DFT results

When the (11-20) surface of In2PAs (R-3m) (5.9 Å film) is calculated with MS2 (remark: doubtful: it includes the strain energy of another functional's geometry), the E_surf is 0.8 J/m².